crystal & symmetry & case & functional & remark & result \\
\hline
Ta3SbO10 & Pmm2 & -1.2% uniaxial strain along [001] & PET-OMAD-S (machine-learned potential) & - & energy difference ΔE with respect to the unstrained lattice 1.646 meV atom⁻¹; stress along the uniaxial loading direction (positive for tension) -3.201 GPa \\
tetragonal WTiTe8 & P422, No. 89 & - & PET-OMat-S (machine-learned potential) & - & ΔE_f -0.2 eV/atom \\
trigonal Zn2MgO3 & P3m1, No. 156 & ε_biax = +0.75% in the (10-10) plane & rigid-ion Morse (force field) & - & energy difference ΔE with respect to the unstrained lattice 0.598 meV atom⁻¹; avg. in-plane stress (+ = tension) 1.083 GPa \\
rhombohedral Ga5PAs3Sb & R3m, No. 160 & - & SevenNet-l3i5 (machine-learned potential) & - & V/N 24 Å³/atom \\
Si & Ia-3 & +2% biaxial strain in the (001) plane, other dimensions held & EDIP (force field) & - & minimum optical phonon frequency ω_min at the Γ point (imaginary modes negative) 97.11 cm^-1 \\
SrTi2HfO6 & R32 & at 3 GPa & HSE06 & - & net magnetization 0.2 μ_B/atom \\
orthorhombic Ca2BaP2 & Cmc21, No. 36 & - & MACE-MPA-0 (machine-learned potential) & - & B_0 40 GPa \\
monoclinic AuB3As3 & Pm, No. 6 & - & PBE & - & V/N 19 Å³/atom \\
rhombohedral Sb2Se2Te & R-3m, No. 166 & - & PBE+D3 & - & minimum optical phonon frequency ω_min at the Γ point (imaginary modes negative) 56.05 cm^-1 \\
cubic ordered Si0.875Ge0.125 & P-43m, No. 215 & - & GFN1-xTB (tight binding) & - & polycrystalline shear modulus in the Voigt-Reuss-Hill approximation 44.73 GPa; Young's modulus (Voigt–Reuss–Hill average) 113.5 GPa; elastic stiffness coefficient c11 125.9 GPa; elastic stiffness coefficient c12 60.02 GPa; elastic stiffness coefficient c44 54.88 GPa \\
monoclinic SnZrO4 & C2, No. 5 & ε_biax = +1% in the (001) plane & LAK & doubtful & orientationally averaged effective hole mass (harmonic average) 3.433 m_0 \\
VO2 & I4/mmm & +3% uniaxial strain along [001], other dimensions held & PBEsol & - & mean nearest-neighbour distance 1.778 angstrom; distance from vanadium to the closest atom in its first coordination shell 1.776 angstrom; maximum distance from V to its first-shell neighbors 1.783 angstrom \\
MnFe3Pd2Pt2 & P4mm & -1.2% uniaxial strain along [001] & PET-OMat-S (machine-learned potential) & - & V/N 14 Å³/atom \\
rhombohedral In4AuCo & R-3m, No. 166 & ε_biax = -1.2% in the (10-10) plane & CHGNet 0.3.0 (machine-learned potential) & - & energy difference ΔE with respect to the unstrained lattice 0.502 meV atom⁻¹; avg. in-plane stress (+ = tension) -0.295 GPa \\
monoclinic NiPd2PtGe4 & Pm, No. 6 & ε_biax = -4.5% in the (001) plane & AM05 & - & V/N 15 Å³/atom \\
AgNbO3 & P4/mbm & +2% biaxial strain in the (001) plane, other dimensions held & MACE-MPA-0 (machine-learned potential) & - & energy difference ΔE with respect to the unstrained lattice 10.24 meV atom⁻¹; avg. in-plane stress (+ = tension) 6.074 GPa \\